DFT results

[r2SCAN+rVV10] Cl/Si(110), reaction SiH4(g) + Cl* → SiH3* + HCl(g) (exchange with a surface group; the two bonds swap partners) at a surface Si atom, cell cross-section 1.25 nm² parallel to the surface (remark: includes the strain of a crowded layer): Si–Si distance for the bond formed in the reaction, in the product = 2.40 angstrom